First-principles data

trigonal Ti2Co2NiSi4 [P-3m1] by DFT-LDA (remark: doubtful: it includes the strain energy of another functional's geometry) => formation energy -0.65 eV/atom
Hf2Ta3VC6 [C2/m] by r2SCAN meta-GGA => formation energy -0.84 eV/atom
monoclinic Zr2NiS4 [Cm] by SevenNet-l3i5 (machine-learned potential) => formation energy -1.35 eV/atom
cubic HfSeTe [F-43m] by MS-PBEl (remark: doubtful: it includes the strain energy of another functional's geometry) => formation energy -1.04 eV/atom
tetragonal CaPd4Bi2 [P42/mnm] by MACE-MPA-0 (machine-learned potential) => formation energy -0.43 eV/atom
MoOI4 [I4/m] by r2SCAN+rVV10 => formation energy -0.89 eV/atom
tetragonal Fe2Al [I4/mmm] by r2SCAN+rVV10 (remark: doubtful: it includes the strain energy of another functional's geometry) => formation energy -0.20 eV/atom
orthorhombic ordered Rb0.75K0.25Na0.5Li0.5Te [Fmm2] by HSE06 hybrid DFT => formation energy -1.14 eV/atom
Hf2BN [Cmcm] by HSE06 hybrid DFT (remark: doubtful: it includes the strain energy of another functional's geometry) => formation energy -1.29 eV/atom
tetragonal Y2Rh4AlGe3 [P-4m2] by HSE06 hybrid DFT => formation energy -1.09 eV/atom
tetragonal Pt5Ag4 [I4/mmm] by r2SCAN+SOC => formation energy 0.02 eV/atom
monoclinic ordered Cd0.2Hg0.2Mg0.3Zn0.3Se [Pm] by r2SCAN meta-GGA (remark: doubtful: it includes the strain energy of another functional's geometry) => formation energy -0.87 eV/atom
rhombohedral Sr3Bi2 [R-3c] by r2SCAN meta-GGA => formation energy -1.04 eV/atom
tetragonal Ti2RuSi2 [P4/mbm] by N12 (remark: doubtful: it includes the strain energy of another functional's geometry) => formation energy -1.01 eV/atom
AlGaSiO5 [Cmc21] by BEEF-vdW (remark: doubtful: it includes the strain energy of another functional's geometry) => formation energy -2.47 eV/atom
monoclinic MnAsSe [P21/c] by DFT (PBEsol) => formation energy -0.35 eV/atom
orthorhombic ordered ScOCl0.5Br0.5 [Pmm2], nanosheet, 1 layer by SevenNet-0+D3(BJ) (machine-learned potential) => formation energy -3.01 eV/atom
rhombohedral Zr2Nb2CN3 [R3m] by HSE06 hybrid DFT (remark: doubtful: it includes the strain energy of another functional's geometry) => formation energy -1.33 eV/atom
hexagonal SrPdIn [P-62m] by DFT (PBEsol) => formation energy -0.63 eV/atom
cubic ordered GeTe0.75Se0.25 [Pm-3m] by r2SCAN+rVV10 => formation energy -0.03 eV/atom
ZrMoO4 [I41/amd] by TM (remark: doubtful: it includes the strain energy of another functional's geometry) => formation energy -2.63 eV/atom
rhombohedral Ba2Pt2Al [R-3m] by HSE06 hybrid DFT (remark: doubtful: it includes the strain energy of another functional's geometry) => formation energy -0.87 eV/atom
tetragonal ScNi2P2 [I4/mmm] by HSE06 hybrid DFT (remark: doubtful: it includes the strain energy of another functional's geometry) => formation energy -1.06 eV/atom
Pt2GeBi [Pbcm] by r2SCAN meta-GGA (remark: doubtful: it includes the strain energy of another functional's geometry) => formation energy -0.34 eV/atom